a-InGaZnO4 (cooling rate 3 K/ps), Ga atom (with a share of the trapped electrons; neighbours O at 1.86 and 1.87 Å; nearest metal Ga at 2.56 Å; 3.53 Å from the defect) at an O vacancy holding one H (charge -1; as H on metal; the missing O was bonded to 1 Ga and 2 Zn; nearest metals Ga at 1.8 Å, Zn at 2.0 Å, Zn at 2.7 Å, Ga at 3.0 Å and Ga at 3.3 Å)
functional: LAK on r²SCAN geometries
remark: such values missed their lab check; a learned potential made the glass; metals trap two of the electrons, and in HSE06 such forms are almost never as stable as charge +1; includes a lasting rearrangement of the glass
C_Q(⁷¹Ga): 51.9 MHz
EFG tensor asymmetry: 0.47